Computed values

formula & symmetry & case & functional & result & experimental value \\
\hline
MgF$_2$ & Imma & initial structure: Imma & PBE & density 1.839 g/cm^3; mean NN distance 1.928 Å; lattice parameter along the a axis 3.916 Å; unit-cell parameter b 6.397 Å; lattice parameter c 8.983 Å; shortest interatomic distance involving Mg 1.886 Å & MgF2 (sellaite, P42/mnm): density 3.18 g/cm³ \\
CoPt$_4$Ni$_3$ & P4mm & - & PBEsol & density 16.36 g/cm^3; mean NN distance 2.558 Å; lattice parameter along the a axis 3.746 Å; lattice parameter c 7.345 Å; Co-site bond length averaged over the 12 nearest neighbours 2.627 Å & - \\